DFT results

r2SCAN+U gives Fe2 Ni3 O24 P6 Ti1 [R3, #146] a number of electrons in occupied 3p states per P atom of 1.0, an occupied P 3p band center relative to the valence band maximum of -5.48 eV, a number of electrons in occupied 2p states per O atom of 5.0 and an occupied O 2p band center relative to the valence band maximum of -3.37 eV.

r2SCAN+rVV10 predicts that As1 Te1 [C2, #5] has a number of electrons in occupied 4s states per As atom of 1.8, an occupied As 4s band center relative to the valence band maximum of -10.78 eV, a number of electrons in occupied 4p states per As atom of 3.1, an occupied As 4p band center relative to the valence band maximum of -3.65 eV, a number of electrons in occupied 5s states per Te atom of 1.9 and an occupied Te 5s band center relative to the valence band maximum of -10.95 eV.

r2SCAN+rVV10 predicts that As1 O1 Se2 Y1 [P4/nmm, #129] has a number of electrons in occupied 2p states per O atom of 4.9, an occupied O 2p band center relative to the valence band maximum of -3.59 eV, a number of electrons in occupied 4p states per Se atom of 4.4 and an occupied Se 4p band center relative to the valence band maximum of -2.66 eV.

r²SCAN gives In2 Mg1 Sc1 [Cmcm, #63] a number of electrons in occupied 3d states per Sc atom of 2.0, a band center ε_3d − E_F of occupied Sc states of -1.58 eV, a number of electrons in occupied 5s states per In atom of 1.3, a band center ε_5s − E_F of occupied In states of -5.83 eV, a number of electrons in occupied 5p states per In atom of 2.6 and a band center ε_5p − E_F of occupied In states of -2.89 eV.

r²SCAN gives Mg4 Ni1 Zn1 [I4/mcm, #140] a number of electrons in occupied 3d states per Ni atom of 9.2, a band center ε_3d − E_F of occupied Ni states of -1.71 eV, a number of electrons in occupied 3d states per Zn atom of 10 and a band center ε_3d − E_F of occupied Zn states of -7.54 eV.

r²SCAN gives Al2 Ge2 Yb1 [P-3m1, #164] a number of electrons in occupied 4s states per Ge atom of 1.2, a band center ε_4s − E_F of occupied Ge states of -9.20 eV, a number of electrons in occupied 4p states per Ge atom of 3.2 and a band center ε_4p − E_F of occupied Ge states of -3.24 eV.

r²SCAN predicts that Cu1 F8 H2 K2 [P21/c, #14] has a number of electrons in occupied 3p states per K atom of 6.0, an occupied K 3p band center relative to the valence band maximum of -9.22 eV, a number of electrons in occupied 3d states per Cu atom of 8.5, an occupied Cu 3d band center relative to the valence band maximum of -4.06 eV, a number of electrons in occupied 1s states per H atom of 0.3 and an occupied H 1s band center relative to the valence band maximum of -5.47 eV.

r2SCAN+rVV10 predicts that As3 Cd4 K1 [R-3m, #166] has a number of electrons in occupied 4p states per As atom of 4.6 and a band center ε_4p − E_F of occupied As states of -2.44 eV.

r²SCAN gives Tl3CaCd2F9 [P-3m1] a number of electrons in occupied 6s states per Tl atom of 1.9, an occupied Tl 6s band center relative to the valence band maximum of -1.80 eV, a number of electrons in occupied 6p states per Tl atom of 0.4, an occupied Tl 6p band center relative to the valence band maximum of -2.08 eV, a number of electrons in occupied 4d states per Cd atom of 9.9 and an occupied Cd 4d band center relative to the valence band maximum of -4.79 eV.

r²SCAN predicts that Au4 Sb1 Sn1 [C2/m, #12] has a number of electrons in occupied 5s states per Sb atom of 1.9, a band center ε_5s − E_F of occupied Sb states of -9.43 eV, a number of electrons in occupied 5p states per Sb atom of 3.3 and a band center ε_5p − E_F of occupied Sb states of -4.17 eV.

r²SCAN gives Cu6 Ge1 Zn8 [R-3, #148] a number of electrons in occupied 3d states per Cu atom of 9.8, a band center ε_3d − E_F of occupied Cu states of -3.52 eV, a number of electrons in occupied 3d states per Zn atom of 10, a band center ε_3d − E_F of occupied Zn states of -7.41 eV, a number of electrons in occupied 4s states per Ge atom of 1.7 and a band center ε_4s − E_F of occupied Ge states of -8.96 eV.

r²SCAN gives La2 Mg16 Sn1 [R3m, #160] a number of electrons in occupied 5d states per La atom of 3.0, a band center ε_5d − E_F of occupied La states of -1.38 eV, a number of electrons in occupied 4f states per La atom of 0.1, a band center ε_4f − E_F of occupied La states of -0.89 eV, a number of electrons in occupied 5s states per Sn atom of 1.8 and a band center ε_5s − E_F of occupied Sn states of -7.51 eV.

r²SCAN predicts that P1 Sb1 Sc3 [Pmmn, #59] has a number of electrons in occupied 3d states per Sc atom of 1.9, a band center ε_3d − E_F of occupied Sc states of -2.01 eV, a number of electrons in occupied 5s states per Sb atom of 1.6, a band center ε_5s − E_F of occupied Sb states of -9.90 eV, a number of electrons in occupied 5p states per Sb atom of 4.0 and a band center ε_5p − E_F of occupied Sb states of -3.09 eV.

r²SCAN predicts that NbPt9In2 [P4/mmm] has a number of electrons in occupied 4d states per Nb atom of 4.0, a band center ε_4d − E_F of occupied Nb states of -4.00 eV, a number of electrons in occupied 5d states per Pt atom of 9.0, a band center ε_5d − E_F of occupied Pt states of -3.46 eV, a number of electrons in occupied 5s states per In atom of 1.2 and a band center ε_5s − E_F of occupied In states of -6.48 eV.

r2SCAN+rVV10 predicts that Cl1 H2 I3 La2 [P3m1, #156] has a number of electrons in occupied 5d states per La atom of 1.9, a number of electrons in occupied 4f states per La atom of 0.2, an occupied La 4f band center relative to the valence band maximum of -1.02 eV, a number of electrons in occupied 1s states per H atom of 1.2, an occupied H 1s band center relative to the valence band maximum of -1.55 eV and a number of electrons in occupied 5p states per I atom of 5.2.

r²SCAN gives Al19 Au1 La5 [I4mm, #107] a number of electrons in occupied 5d states per La atom of 2.3, a band center ε_5d − E_F of occupied La states of -2.47 eV, a number of electrons in occupied 4f states per La atom of 0.2, a band center ε_4f − E_F of occupied La states of -1.43 eV, a number of electrons in occupied 5d states per Au atom of 9.5 and a band center ε_5d − E_F of occupied Au states of -5.94 eV.

r²SCAN gives Cr1 Mg1 Zn4 [F-43m, #216] a number of electrons in occupied 3d states per Cr atom of 5.2, a band center ε_3d − E_F of occupied Cr states of -2.05 eV, a number of electrons in occupied 3d states per Zn atom of 10 and a band center ε_3d − E_F of occupied Zn states of -7.90 eV.

r2SCAN+rVV10 predicts that Ce1 Cl4 H2 La1 [P-6m2, #187] has a number of electrons in occupied 5d states per La atom of 1.6, a number of electrons in occupied 4f states per La atom of 0.2, an occupied La 4f band center relative to the valence band maximum of -3.38 eV, a number of electrons in occupied 5d states per Ce atom of 1.7, a number of electrons in occupied 4f states per Ce atom of 1.2 and an occupied Ce 4f band center relative to the valence band maximum of -0.30 eV.

r²SCAN gives CaMo6Se8 [R-3] a number of electrons in occupied 4d states per Mo atom of 5.2, a band center ε_4d − E_F of occupied Mo states of -2.46 eV, a number of electrons in occupied 4p states per Se atom of 4.5 and a band center ε_4p − E_F of occupied Se states of -3.39 eV.

r2SCAN+U gives Ac2 Mg1 Mn1 O6 [Fm-3m, #225] a number of electrons in occupied 3d states per Mn atom of 4.8, an occupied Mn 3d band center relative to the valence band maximum of -3.53 eV, a number of electrons in occupied 6d states per Ac atom of 1.1, an occupied Ac 6d band center relative to the valence band maximum of -2.36 eV, a number of electrons in occupied 5f states per Ac atom of 0.4 and an occupied Ac 5f band center relative to the valence band maximum of -2.00 eV.

r2SCAN+U gives BiMnRhO6 [P42nm] a number of electrons in occupied 6s states per Bi atom of 1.1, a band center ε_6s − E_F of occupied Bi states of -9.76 eV, a number of electrons in occupied 6p states per Bi atom of 1.1, a band center ε_6p − E_F of occupied Bi states of -5.58 eV, a number of electrons in occupied 3d states per Mn atom of 4.8 and a band center ε_3d − E_F of occupied Mn states of -4.74 eV.

r2SCAN+rVV10 predicts that TlCaInSe3 [Cmcm] has a number of electrons in occupied 6s states per Tl atom of 1.9, an occupied Tl 6s band center relative to the valence band maximum of -4.27 eV, a number of electrons in occupied 6p states per Tl atom of 0.9, a number of electrons in occupied 5s states per In atom of 1.0, an occupied In 5s band center relative to the valence band maximum of -6.12 eV and a number of electrons in occupied 5p states per In atom of 1.8.

r²SCAN gives Co2 Ni6 Ti1 [C2/m, #12] a number of electrons in occupied 3d states per Ti atom of 3.0, a band center ε_3d − E_F of occupied Ti states of -2.65 eV, a number of electrons in occupied 3d states per Co atom of 7.7, a band center ε_3d − E_F of occupied Co states of -2.72 eV, a number of electrons in occupied 3d states per Ni atom of 8.8 and a band center ε_3d − E_F of occupied Ni states of -2.34 eV.

r2SCAN+rVV10 gives Bi2 In4 Sn3 [C2/m, #12] a number of electrons in occupied 5s states per In atom of 1.3, a band center ε_5s − E_F of occupied In states of -4.98 eV, a number of electrons in occupied 5p states per In atom of 1.8, a band center ε_5p − E_F of occupied In states of -3.76 eV, a number of electrons in occupied 5s states per Sn atom of 1.5 and a band center ε_5s − E_F of occupied Sn states of -6.82 eV.

r2SCAN+rVV10 gives Ag2RhBr6 [P-31m] a number of electrons in occupied 4d states per Ag atom of 9.8, a band center ε_4d − E_F of occupied Ag states of -2.72 eV, a number of electrons in occupied 4d states per Rh atom of 7.8, a band center ε_4d − E_F of occupied Rh states of -2.54 eV, a number of electrons in occupied 4p states per Br atom of 5.3 and a band center ε_4p − E_F of occupied Br states of -2.76 eV.

r²SCAN predicts that Mn1 Ru4 Zr3 [P4/mmm, #123] has a number of electrons in occupied 4d states per Zr atom of 2.9, a band center ε_4d − E_F of occupied Zr states of -2.66 eV, a number of electrons in occupied 3d states per Mn atom of 5.4, a band center ε_3d − E_F of occupied Mn states of -2.77 eV, a number of electrons in occupied 4d states per Ru atom of 7.4 and a band center ε_4d − E_F of occupied Ru states of -2.35 eV.

r²SCAN gives Ag1 Ni2 S3 [P-3m1, #164] a number of electrons in occupied 4d states per Ag atom of 9.8, a band center ε_4d − E_F of occupied Ag states of -3.67 eV, a number of electrons in occupied 3d states per Ni atom of 8.6, a band center ε_3d − E_F of occupied Ni states of -2.08 eV, a number of electrons in occupied 3p states per S atom of 4.6 and a band center ε_3p − E_F of occupied S states of -3.68 eV.

r2SCAN+rVV10 predicts that Ag1 Al4 In1 Se8 [C2, #5] has a number of electrons in occupied 4p states per Se atom of 4.6 and an occupied Se 4p band center relative to the valence band maximum of -2.66 eV.

r2SCAN+U gives Cl2 Cr2 O1 [Fddd, #70] a number of electrons in occupied 3d states per Cr atom of 4.5, an occupied Cr 3d band center relative to the valence band maximum of -1.46 eV, a number of electrons in occupied 2p states per O atom of 5.1, an occupied O 2p band center relative to the valence band maximum of -4.32 eV, a number of electrons in occupied 3p states per Cl atom of 5.5 and an occupied Cl 3p band center relative to the valence band maximum of -3.91 eV.

r²SCAN gives C1 K5 O3 Se3 Tl1 [P-1, #2] a number of electrons in occupied 2p states per C atom of 1.4, an occupied C 2p band center relative to the valence band maximum of -6.28 eV, a number of electrons in occupied 2p states per O atom of 4.9, an occupied O 2p band center relative to the valence band maximum of -3.41 eV, a number of electrons in occupied 4p states per Se atom of 4.9 and an occupied Se 4p band center relative to the valence band maximum of -0.90 eV.

r2SCAN+rVV10 predicts that La2YAs3 [I4/mmm] has a number of electrons in occupied 4p states per As atom of 4.0 and a band center ε_4p − E_F of occupied As states of -1.78 eV.

r²SCAN gives F5 K1 Se1 [Pnma, #62] a number of electrons in occupied 3p states per K atom of 6.0, an occupied K 3p band center relative to the valence band maximum of -10.17 eV, a number of electrons in occupied 4p states per Se atom of 1.7, an occupied Se 4p band center relative to the valence band maximum of -5.47 eV, a number of electrons in occupied 2p states per F atom of 5.5 and an occupied F 2p band center relative to the valence band maximum of -2.82 eV.